DFT results

Crystal, Case, Theory, Remark, Isotropic component of the ⁹¹Zr hyperfine tensor [MHz]
m-zirconium dioxide, "pair made of a Mg-for-Zr substitution and an O vacancy, charge -1, spin 1/2, on the O site with 3 Zr at a mean 2.09 Å, about C1 symmetry, nucleus: Zr with 6 O at 2.05 to 2.26 Å, 3.43 Å from the atom with the most spin", r2SCAN on HSE06 geometries, "hardly checked against measurements for such a metal; much of the isotropic part may be the PAW potential's error; the isotropic part is numerically unsure by about 3 MHz; the orbital term is left out, and may be large; the isotropic part lacks core polarization; in a test radical the isotropic part was over 25% off the all-electron value", -53.8